Simulation summary

CsScS$_2$ in R$\bar{3}$m, rhombohedral was studied in r²SCAN + spin-orbit coupling, where its VB split-off energy equals 0.11 eV, its SOC-induced valence-band spin splitting equals 0.00 meV, its VB spin-splitting coefficient α equals 0.00 eV Å, its conduction-band spin splitting Δ$_c$ equals 0.00 meV and its conduction-band spin-splitting constant α equals 0.00 eV Å.
Ba$_3$Mg$_{20}$In$_{14}$ in Pm$\bar{3}$m, cubic was studied in r2SCAN meta-GGA, where its Ba-5d N(E$_F$) per eV per Ba atom equals 0.60, its In-5s N(E$_F$) per eV per In atom equals 0.065 and its In-5p N(E$_F$) per eV per In atom equals 0.44.
Within r2SCAN meta-GGA, Sm$_6$IrO$_{12}$ in R$\bar{3}$, rhombohedral is found to have a hole effective mass in the ab plane of 4.8 m_0 and a c-axis hole mass m$_h$,c of 7.7 m_0.
VMn$_2$As in Fm$\bar{3}$m, cubic was studied in r2SCAN meta-GGA, where its site-projected magnetic moment of V equals -2.29 μ_B and its site-projected magnetic moment of Mn equals 3.45 μ_B.